With LDA, we obtain for trigonal GaB2As3 in P3m1 (remark: doubtful: it includes the strain energy of another functional's geometry) an E_f of 0.08 eV atom⁻¹. Calculations on tetragonal NiAu4Cu in P4/mmm with EAM (force field) yield an elastic stiffness constant C44 of 59.97 GPa, a Poisson's ratio from the Hill-averaged bulk and shear moduli of 0.389, a v_L (polycrystal) of 3.455 km/s, a polycrystalline shear wave velocity of 1.474 km/s and an elastic-constant Debye temperature T_D of 200.4 K. As measured, Si (diamond, Fd-3m) at ambient pressure has a band gap of 1.14 eV (298 K). With PBEsol, we obtain for monoclinic Si in P21/m (at a pressure of 4 GPa) (remark: doubtful: the gap is so narrow that the bands may be crossed or inverted) a calculated energy gap of 0.09 eV. With optB88-vdW, we obtain for monoclinic Hg4At3Br5 in Cm (remark: doubtful: it includes the strain energy of another functional's geometry) a mixing enthalpy with respect to Cmc21 HgAt2 and Cmc21 HgBr2 of 5.885 meV atom⁻¹. With evGW0@r2SCAN, we obtain for PdP2 in C2/c a calculated direct gap E_g,dir of 0.907 eV. Calculations on cubic YZrCu2 in Fm-3m with HSE06 yield a calculated energy gap of 0.00 eV. Calculations on tetragonal ordered BeSn0.5Si0.5As2 in I-4 ((110)-plane biaxial strain: +1.6%, cell clamped out of plane) with r2SCAN yield a strain-induced change in total energy of 6.041 meV atom⁻¹ and an average in-plane stress (tensile positive) of 2.834 GPa. With HSE06, we obtain for RbCsZnO2 in I4mm a mean atomic volume of 25.6 Å³ per atom. With LDA, we obtain for D022 VAl3 (uniaxial strain ε = -0.8% along [100]) a DOS within ~0.2 eV of E_F of 0.247 states/eV per atom, a mean Fermi velocity ⟨v_F⟩ of 2.018 10⁵ m/s, a strain-induced change in total energy of 0.561 meV atom⁻¹ and a σ_uniaxial (tensile > 0) of -1.580 GPa. Calculations on SiGe in R-3m (+2% biaxial strain in the (11-20) plane) with r2SCAN yield a mean atomic volume of 22.1 Å³ per atom. With r2SCAN, we obtain for tetragonal ZnIn2SnAs4 in I-42m (remark: without LO-TO splitting) a highest Γ-point phonon frequency of 232 cm-1. Calculations on trigonal ordered W0.25Mo0.75SeTe in P3m1 (+3.38% shear, axes [1-100] and [11-20]) with r2SCAN+D3(BJ) yield a lowest optical phonon frequency at Γ (imaginary shown as negative) of 15.82 cm-1.